[OFR2] AgLaSn [P6₃/mmc, no. 194]: density of states within about 0.2 eV of the Fermi level = 0.248 states/eV per atom
[PBEsol] SnCd4Se5 [I-4], +3% biaxial strain in the (001) plane: static dielectric constant = 12.9